{"formula": "HgAu2P2", "sg": "Cmcm, No. 63", "xc": "r2SCAN meta-GGA", "magnetic moment [μ_B/atom]": 0.00}
{"formula": "ordered Sc0.5Al0.5N", "sg": "P3m1, No. 156", "xc": "r2SCAN meta-GGA", "magnetic moment [μ_B/atom]": 0.00}